{"formula": "monoclinic BiBO₃", "sg": "P2₁/c", "xc": "r²SCAN", "distance to the next valence band [eV]": 0.57}
{"formula": "tetragonal ordered Mg₀.₇₅Zn₀.₂₅O", "sg": "P4/mmm", "xc": "r²SCAN", "distance to the next valence band [eV]": 0.50}